{"compound": "4H-silicon carbide", "system": "Be–O defect pair (Be_{Si}–O_{i}), 4H polytype, charge -1, spin 1/2, on the quasi-cubic site of Si, about Cs symmetry, nucleus: Si with 4 C at 1.81 to 1.88 Å, 1.81 Å from the atom with the most spin, mean of 2 alike", "method": "HSE06 hybrid DFT", "Voronoi spin population of the atom [electrons]": 0.008, "PAW-sphere s spin population of the atom [electrons]": -0.004, "p contribution to the site's PAW-sphere spin magnetisation [electrons]": -0.011, "d-orbital spin population in the atom's PAW sphere [electrons]": 0.013}
{"compound": "baddeleyite-type hafnium dioxide", "system": "Ba–vacancy defect pair (Ba_{Hf}–V_{O}), charge +1, spin 1/2, on the O site with 3 Hf at a mean 2.08 Å, about C1 symmetry, nucleus: Hf with 7 O at 2.05 to 2.19 Å, 2.07 Å from the atom with the most spin", "method": "HSE06 hybrid DFT", "remark": "this charge is never the stable one", "Voronoi spin population of the atom [electrons]": -0.021, "PAW-sphere s spin population of the atom [electrons]": -0.001, "p contribution to the site's PAW-sphere spin magnetisation [electrons]": -0.001, "d-orbital spin population in the atom's PAW sphere [electrons]": -0.022}